Calculated properties

| Compound | Space group | Case | Theory | Substitutional energy [eV] |
|---|---|---|---|---|
| Sc7Cl12 | #148 | Y at the Sc position (YSc) (6-fold site), substituted fraction x = 1/14 | SevenNet-0 (machine-learned potential) | -0.3 |